* TaNbCo₆ in Pmm2, #25: MACE-MPA-0 (machine-learned potential) minimum optical phonon frequency ω_min at the Γ point (imaginary modes negative) 87.47 cm⁻¹
* Na₃RbK₂Bi₂ in P3m1, #156: PET-MAD-S 1.6 (machine-learned potential) minimum optical phonon frequency ω_min at the Γ point (imaginary modes negative) 21.01 cm⁻¹
* SrCaSn₂O₆ in P4/mmm, #123: AM05 minimum optical phonon frequency ω_min at the Γ point (imaginary modes negative) -213.4 cm⁻¹
* Ba2WAgO6 in C2/m: PET-OMat-S (machine-learned potential) minimum optical phonon frequency ω_min at the Γ point (imaginary modes negative) 57.10 cm⁻¹
* YSc₄BN₆ in P2/m, #10: PET-MAD-S 1.6 (machine-learned potential) minimum optical phonon frequency ω_min at the Γ point (imaginary modes negative) -647.5 cm⁻¹
* Sr₃GeH₂ in Cmcm, #63: DFT-PBEsol minimum optical phonon frequency ω_min at the Γ point (imaginary modes negative) 41.27 cm⁻¹
* Au₄SnSb in P4mm, #99: SevenNet-l3i5 (machine-learned potential) (remark: doubtful: it relaxed to a cell whose proportions differ from the given one's by over 8%) minimum optical phonon frequency ω_min at the Γ point (imaginary modes negative) 34.04 cm⁻¹
* Pb₄CdSeTe₄ in I4/mmm, #139: DFT-PBEsol minimum optical phonon frequency ω_min at the Γ point (imaginary modes negative) -74.00 cm⁻¹, absorption edge at α = 10 μm⁻¹ 1.168 eV, optical reflectance for 589 nm light 67.38 %, optical constant n at 589 nm 4.665, imaginary refractive index (589 nm) 5.011, optical constant n at 193 nm 1.412